formula & symmetry & system & functional & remark & result \\
\hline
tungsten & Im-3m & diffusion of interstitial fluorine, path: the lowest for long-range travel & PBEsol & - & migration energy 0.36 eV \\
amorphous Al2O3 with 7.2 OH per nm² & - & Si2H6 adsorbed, 1.11 nm² cell & transition-state theory on ωB97M-V//r2SCAN+rVV10 & not checked against measurements; includes a surface proton's move; one patch of a glass that a learned potential made; the slab has a lower form & Arrhenius E$_{a}$ for molecular desorption at 250 °C 0.61 eV; lg(k$_{des}$/s⁻¹), molecular desorption, T = 150 °C 8.7; lg(k$_{des}$/s⁻¹), molecular desorption, T = 250 °C 10.1; lg(k$_{des}$/s⁻¹), molecular desorption, T = 350 °C 11.0; lg(k$_{des}$/s⁻¹), molecular desorption, T = 450 °C 11.7 \\
V_O near the interface of amorphous HfO$_{2}$ deposited on monolayer WS$_{2}$ & - & 3.2 Å into the amorphous HfO2 from interface 1, total charge +1, reaction: H in the O vacancy → the vacancy + H on a nearby anion & HISS + transition-state theory with a kT/h prefactor & one path at one site in one model; not checked against measurements & lg(k$_{f}$/s⁻¹), ZPE-corrected, at 125 °C -19.9; lg(k$_{f}$/s⁻¹), ZPE-corrected, at 400 °C -6.3 \\
Pca2_1 Hf$_{0.5}$Zr$_{0.5}$O$_{2}$ (101) slab in vacuum (4 cation layers) & - & 1 O²⁻ per 74 Å² in excess on the positive surface with an equal deficit on the negative surface, 1×2 cell, Hf and Zr occupying alternate planes, polar along c & HSE06 on r2SCAN+rVV10 geometries & not checked against measurements & energy of the parent bulk crystal relative to the bulk monoclinic (P21/c) phase 66.5 meV per cation \\
amorphous In-Zn-O with In:Zn = 1:5 & - & Zn atom (bonded to 3 O and 1 H; to 4 O without the defect; 1.75 Å from the defect) at an O vacancy holding one H (charge +1; as H on metal; the missing O was bonded to 4 Zn; nearest metals Zn at 1.8 Å, Zn at 1.8 Å, Zn at 2.4 Å, Zn at 2.9 Å and Zn at 3.1 Å) & LAK on r2SCAN geometries & such values missed their lab check; a learned potential made the glass & ⁶⁷Zn quadrupole coupling C_Q (eQV_zz/h) 10.9 MHz \\
reaction of adsorbed Ti(CH$_{3}$)$_{2}$ with adsorbed H to form adsorbed Ti(CH$_{3}$) and adsorbed CH$_{4}$ on the Al-terminated (110) facet of Al$_{3}$Ti & - & - & optB88-vdW//rev-vdW-DF2 & the same calculation in rev-vdW-DF2 missed its lab check; the saddle is only one stage's, and another may be higher; a lower minimum lies just before the saddle; DFT didn't follow the whole path & energy barrier measured from the isolated adsorbed reactants 0.77 eV \\
(310) twin boundary in monoclinic HfO$_{2}$ & - & - & HSE06 & not checked against measurements; a lower structure may exist & work of separation per unit area 2.50 J/m^2 \\
isolated neutral Ar–Au atom pair & - & lowest state found, referenced to the free atoms & scalar-relativistic MP2 & not checked against measurements & interatomic potential at 1.6 Å 11.74 eV; interatomic potential at 1.8 Å 5.026 eV; interatomic potential at 2 Å 2.212 eV; interatomic potential at 2.2 Å 1.034 eV; interatomic potential at 2.4 Å 0.508 eV; interatomic potential at 2.6 Å 0.245 eV \\
Al2 La1 & Fd-3m & jump of one matrix aluminum atom into an adjacent vacant aluminum site, 2.88 Å hop along (0, 0.25, 0.25) in fractional coordinates & RPBE + a wind-force scattering model & the same calculation in r2SCAN missed its lab check; may not be converged; its sign is often wrong in transition metals & wind effective charge–resistivity product K for current along the hop direction (negative if the atom is pushed with the electrons) -112 μΩ-cm \\
hydroxylated α-quartz SiO$_{2}$(0001) (9.7 geminal OH/nm²) & - & C atom (bonded to 3 H and Ga; one of 3 alike) of intact adsorbed GaMe3, adsorption density 0.70 nm⁻² & PBEsol ΔSCF on r2SCAN+rVV10 geometries & its lab check passed, but had no case like this & C 1s XPS binding energy referred to the vacuum level of the surface before adsorption and calibrated to a single measured peak 288.77 eV \\
bcc tantalum & - & tantalum vacancy, lowest-energy structure on the migration pathway & PBEsol & this method missed its lab check & relaxation volume -7.8 Å³ \\
2H-MoS$_{2}$ (P63/mmc) containing 2.3×10²¹ cm⁻³ substitutional Re_Mo defects (12.5% of Mo sites) & - & layered crystal in bulk form, neutral dopant superlattice, r2SCAN+rVV10 cell parameters of the undoped host, SOC excluded & TASK on r2SCAN+rVV10 geometries & not checked against measurements; the sampled k-points may miss some valleys & Fermi level relative to the conduction band minimum of the undoped host at the same electron concentration with a jellium background 0.138 eV \\
isolated In atom on a suspended pristine 1T-TiS$_{2}$ monolayer & - & - & rev-vdW-DF2 on r2SCAN+rVV10 geometries & not checked against measurements; assumes that the spin changes freely & cross-layer diffusion barrier starting at the landing site 4.50 eV \\
hexagonal gallium nitride & - & vacancy on the gallium sublattice, charge -1, spin 1, about Cs symmetry, nucleus: Ga with 4 N at 1.86 to 1.98 Å, 3.85 Å from the atom with the most spin, mean of 2 alike & r2SCAN on HSE06 geometries & - & nuclear quadrupole coupling constant (NQCC) of gallium-69 -26.2 MHz; net spin within the atom's Voronoi cell 0.000 electrons \\
hydroxylated monoclinic ZrO$_{2}$ (-111) slab, 4.5 bridging OH per nm², 1.5 OH per nm² replaced by Br & - & surface area of 1.33 nm² per cell & HSE06//r2SCAN+rVV10 & - & vacuum potential energy step change from the unmodified surface, relative to the deep-slab potential 0.74 eV \\
trimethylchlorosilane (TMCS) on a bare (110)-oriented RuO$_{2}$ substrate & - & undissociated, 0.85 molecules/nm² & vdW-DF2 & the same calculation in r2SCAN+rVV10 missed its lab check; at best metastable, as a reacted form is lower in r2SCAN+rVV10 & energy of adsorption, negative when adsorption is favorable -1.06 eV \\
Sn vacancy (V_Sn) in a free-standing puckered SnS monolayer & - & - & HSE06 & - & upper end of the range of stable charges 2 e; lowest stable charge state -2 e \\
the aqueous cleavage of the Si-H bond of Si(GeH3)2(SiH3)-H (a cluster model of SiGe) by HF & - & 3 further explicit waters, etchant at 1 mol/L, associative path & ωB97M-V/C-PCM//B3LYP-D4 & this method missed its lab check; in ωB97M-V/SMD it lies below a neighboring minimum, so is no barrier from that side & ΔG‡(TS1) relative to separated reactants (Si–F formation + 2 H transfers, 25 °C) 95.3 kJ/mol \\
β-phase Si$_{3}$N$_{4}$(0001) with surface group densities of 6.0 nm⁻² (NH$_{2}$) and 6.0 nm⁻² (NH) & - & reaction N-H* + HfCp(NMe2)3 → N-Hf(C5H5)(NMe2)2* + HNMe2 (first ligand exchange), A = 1.50 nm² per surface cell & r2SCAN+rVV10 & this method missed its lab check on barriers & energy barrier measured from the adsorbed state 1.17 eV; apparent activation energy (TS relative to the separated reactants) 0.28 eV; reverse barrier from the adsorbed products 0.27 eV \\
cubic indium phosphide & F-43m & hydrogen interstitial defect, defect charge +1, concentration 1e20 cm⁻³, carrier-phonon scattering not included & PBEsol (partly with r2SCAN force constants) + T-matrix and Boltzmann transport & the same calculation in r2SCAN missed its lab check on dopants that give free carriers; the defect's scattering is probably a little low; rough, as an atom is too loosely held to be harmonic & phonon thermal conductivity at 200 K 22.9 W m-1 K-1; phonon thermal conductivity at 400 K 13.6 W m-1 K-1; phonon thermal conductivity at 600 K 9.49 W m-1 K-1 \\
gas-phase ligand exchange Pt(CH3)2(cod) + AlH3 → PtH(CH3)(cod) + AlH2(CH3) & - & cod: 1,5-cyclooctadiene & r2SCAN-D4 on a saddle from the learned potential OrbMol-v2 & not checked against measurements; DFT didn't confirm this saddle & electronic energy of the transition state for step 2 of 2 on the singlet pathway relative to the separated reactants -90.2 kJ/mol \\
CF3COOH adsorbed on bare α-MoO3(010) & - & coverage 0.77 per nm², intact & RPBE-D3//r2SCAN+rVV10 & not checked against measurements & energy of adsorption, negative when adsorption is favorable -0.30 eV \\
wurtzite GaN co-doped with Mg (16.7% of cation sites) and Zr (16.7% of cation sites) & - & no applied stress, one SQS realization with cell contents Ga$_{32}$Mg$_{8}$Zr$_{8}$N$_{48}$ & r2SCAN & not checked against measurements & longitudinal acoustic velocity along c (open circuit) 7.07 km s⁻¹ \\
amorphous indium gallium zinc oxide with an atomic ratio of In:Ga:Zn = 4:2:3 & - & O atom (neighbours In at 2.16 Å (which has 5 O), In at 2.17 Å (6 O), In at 2.20 Å (6 O), In at 2.26 Å (6 O)), melt-quench model no. 2, without defects, 1 eV smearing, energy calibration from the experimental ZnO peak position & r2SCAN with a full core hole & such values missed their lab check; a learned potential made the glass & O K-edge onset energy (σ = 0.25 Mb) 531.54 eV; normalized first moment of the O K-edge XAS spectrum over 528–548 eV 538.38 eV; O K-edge XAS peak position (1st of 2 peaks) 533.4 eV; O K-edge XAS peak position (peak 2 of 2) 538.7 eV \\
isolated neutral Si–Pb atom pair & - & most stable electronic state found within the spin-unrestricted approach & scalar-relativistic MP2 & unlike r2SCAN's & net unpaired electron count at an internuclear distance of 2 Å 0.00 \\
isolated neutral Ar–I atom pair & - & classical trajectories on the repulsive branch of the lowest potential curve found, at the stated c.m. energy & scalar-relativistic r2SCAN & not checked against measurements & momentum transfer cross-section σ$_{mt}$ at a collision energy of 100 eV 4.96 Å²; momentum transfer cross-section σ$_{mt}$ at a collision energy of 300 eV 2.91 Å²; momentum transfer cross-section σ$_{mt}$ at a collision energy of 1000 eV 1.43 Å²; momentum transfer cross-section σ$_{mt}$ at a collision energy of 3000 eV 0.693 Å² \\
Si$_{2}$H$_{6}$ adsorption complex on fully NH-terminated TiN(111), the NH sitting in the following N layer positions & - & undissociated, 1.08 molecules/nm² & r2SCAN+rVV10 & an idealized termination; some Bader basins are ill defined & Bader charge on the adsorbate (net, positive for electron loss) 0.00 e \\
Al7 In1 N8 & Cm & carbon-on-indium substitution, ordered alloy, chemical potentials vs. elemental references: 0 eV (C), 0 eV (In) & r2SCAN with HSE06 band edges & not checked against measurements & defect formation energy of the +1 charge state for E$_{F}$ at the valence band edge 0.45 eV; defect formation energy of the 0 charge state for E$_{F}$ at the valence band edge 4.25 eV; defect formation energy of the -1 charge state for E$_{F}$ at the valence band edge 8.23 eV; defect formation enthalpy with the Fermi energy at midgap 2.72 eV \\
amorphous indium gallium zinc oxide with an atomic ratio of In:Ga:Zn = 3:1:2 & - & H that isn't a hydroxyl's at an O vacancy holding one H (charge 0; with one electron trapped on metals) & HSE06 on r2SCAN geometries & not checked against measurements; a learned potential made the glass; such forms are almost never the stable ones; most sites may ionize in a larger cell & site-averaged isotropic hyperfine constant of ¹H (4 sites) 56 MHz; lowest isotropic hyperfine constant of ¹H across 4 sites 17 MHz; maximum isotropic hfc constant for ¹H (4 sites) 98 MHz; 1σ(A$_{iso}$) for ¹H over 4 sites 33 MHz \\
P-doped SiGe (F-43m, 6.25% of Ge sites substituted, 1.5×10²¹ cm⁻³) & - & non-SOC calculation, ordered alloy host at its undoped r2SCAN lattice constants, periodic neutral impurity array & TASK on r2SCAN geometries & the same calculation in HSE06 missed its lab check; the sampled k-points may miss some valleys & Fermi level position with respect to the valence band edge (E$_{F}$ − E$_{v}$) 1.440 eV; electron optical effective mass 0.389 m0; unscreened Drude plasma energy 2.28 eV \\
amorphous InGaZnO4 & - & Ga atom (bonded to 4 O; 3.72 Å from the defect) at interstitial H (charge -1; as a hydroxyl; nearest metals Ga at 2.6 Å, Zn at 2.6 Å, Zn at 2.7 Å, In at 3.0 Å and Ga at 3.2 Å) & r2SCAN & such values missed their lab check; a learned potential made the glass; it may ionize in a larger cell; metals trap two of the electrons, and in HSE06 such forms are almost never as stable as charge +1; includes a lasting rearrangement of the glass & ⁷¹Ga quadrupolar coupling constant C_Q 22.6 MHz; EFG asymmetry parameter η 0.30 \\
gas-phase reaction Hf(SMe)4 → Hf(SMe)3 + SMe & - & - & r2SCAN-D4//PBE0-D3(BJ) & not checked against measurements & BDE_298 372.8 kJ/mol \\